First-principles data

rev-vdW-DF2 predicts that the decomposition of surface-bound HCOOH to surface-bound CHOH and O on Ru(0001) with 9.8 coadsorbed CO per nm² (A = 1.02 nm²) (remark: this method missed its lab check on clean surfaces' barriers; any barrier to entering the layer is left out) has a saddle-point energy with respect to the gaseous reactant of 0.25 eV.
optB88-vdW//rev-vdW-DF2 predicts that the reaction NH3* → NH2* + H* on Mo(110) precovered with 7.1 CO per nm² (1.12 nm² cell) (remark: the same calculation in rev-vdW-DF2 missed its lab check on clean surfaces' barriers; the layer rearranges into a higher form than its reference, and a lower one may exist; any barrier to entering the layer is left out) has a saddle-point energy with respect to the gaseous reactant of -0.38 eV.
r²SCAN+rVV10//rev-vdW-DF2 gives the decomposition of surface-bound C2H4 to surface-bound CH2CH and H on Rh(111) with 4.0 coadsorbed CH per nm² (A = 1.01 nm²) (remark: the same calculation in rev-vdW-DF2 missed its lab check on clean surfaces' barriers; any barrier to entering the layer is left out; the slab's lower magnetic state isn't used) a saddle-point energy with respect to the gaseous reactant of -0.95 eV.
r²SCAN+rVV10//rev-vdW-DF2 gives CH3NH2* → CH2NH2* + H* on the Al-terminated RuAl(100) surface (remark: the same calculation in rev-vdW-DF2 missed its lab check) a saddle-point energy with respect to the gaseous reactant of 0.33 eV.
RPBE//rev-vdW-DF2 predicts that the reaction Ir(acac)(CO)2* → Ir(acac)(CO)* + CO* on Ir(111) precovered with 7.4 O per nm² (1.61 nm² cell, acac: acetylacetonate) has a saddle-point energy with respect to the gaseous reactant of 0.83 eV and a transition-state energy relative to that on the clean surface, both referenced to the gas phase of 1.01 eV.
RPBE//rev-vdW-DF2 predicts that SiHI3* → SiI3* + H* on the Si-terminated NiSi2(111) surface has a saddle-point energy with respect to the gaseous reactant of 0.67 eV.
r²SCAN+rVV10//rev-vdW-DF2 gives the reaction Cu(acac)2* → Cu(CH3C(O)CHC(CH2)O)(acac)* + H* on Al-terminated θ-CuAl2(001) precovered with 3.8 CH3 per nm² (1.83 nm² cell, acac: acetylacetonate) (remark: the same calculation in rev-vdW-DF2 missed its lab check on clean surfaces' barriers; the surface itself rearranges; the search may have missed a lower arrangement of the layer) a saddle-point energy with respect to the gaseous reactant of -3.88 eV.
optB88-vdW//rev-vdW-DF2 gives the reaction Al(N(CH3)2)2(Cp)* → Al(N(CH3)2)2* + (Cp)* on Al/Co-terminated CoAl(110) (remark: the same calculation in rev-vdW-DF2 missed its lab check) a saddle-point energy with respect to the gaseous reactant of -2.78 eV.